DFT results

[r²SCAN+rVV10] Hg₄STe₃ [No. 115]: heat of formation = -0.2 eV per atom
[r2SCAN meta-GGA] magnesium gold hafnium oxide (MgAu₂HfO₄) [No. 13]: heat of formation = -2.1 eV per atom
[r2SCAN meta-GGA] titanium tantalum silicide (TiTa₃Si₂) [No. 65]: heat of formation = -0.7 eV per atom
[DFT (PBEsol)] sodium aluminum vanadium oxide (Na₃Al₂V₃O₁₂) [No. 230]: heat of formation = -2.5 eV per atom
[r²SCAN+rVV10] Se₁₂Te₁₇ [No. 1]: heat of formation = 0.1 eV per atom
[r2SCAN meta-GGA] cadmium molybdenum nitride (Cd₃MoN₄) [No. 121]: heat of formation = 0.0 eV per atom
[r²SCAN+rVV10] (CH₄)₃(S₆) [No. 1], spin polarization neglected: heat of formation = -0.2 eV per atom
[r²SCAN+rVV10] cesium zirconium nitride (CsZr₉N₁₂) [No. 12]: heat of formation = -1.7 eV per atom
[r2SCAN meta-GGA] Ni₆Cd₂TlSn₂ intermetallic [No. 166]: heat of formation = -0.1 eV per atom
[r2SCAN meta-GGA] O₄RuS [No. 63]: heat of formation = -1.0 eV per atom
[r2SCAN meta-GGA] Al2Mo3O12 [R-3c]: heat of formation = -2.5 eV per atom
[r²SCAN+rVV10] Ca₄GeS₃SeTe [No. 129]: heat of formation = -1.9 eV per atom
[r²SCAN+rVV10] Ca3SnTe4 [Pm-3m]: heat of formation = -1.5 eV per atom
[r²SCANh] cobalt blue (Al₂CoO₄): heat of formation = -2.8 eV per atom; vs observed: formation enthalpy = -1947 kJ/mol (298 K)
[HSE06 hybrid DFT] Cs2CuAlCl5F [P21/m]: heat of formation = -2.0 eV per atom
[r2SCAN meta-GGA] Al₃BC [No. 185]: heat of formation = -0.2 eV per atom
[r2SCAN meta-GGA] calcium platinum germanide (Ca₅Pt₂Ge₂) [No. 64]: heat of formation = -0.8 eV per atom
[r2SCAN meta-GGA] TaMoC [P-3m1]: heat of formation = -0.4 eV per atom
[r2SCAN meta-GGA] nickel lead arsenide (Ni₆Pb₃As₅) [No. 164]: heat of formation = -0.2 eV per atom
[r2SCAN meta-GGA] W25N36 [P321], no spin: heat of formation = -0.5 eV per atom
[r²SCAN+rVV10] FH₄Li₄Rh [No. 87]: heat of formation = -0.8 eV per atom
[r²SCAN0] strontium yttrium manganese fluoride (Sr₃Y₈MnF₃₂) [No. 6]: heat of formation = -4.4 eV per atom
[r²SCAN+rVV10] potassium scandium sulfide (K₂Sc₈S₉) [No. 194]: heat of formation = -2.0 eV per atom
[r²SCAN+rVV10] CsS₂Sb [No. 15]: heat of formation = -0.9 eV per atom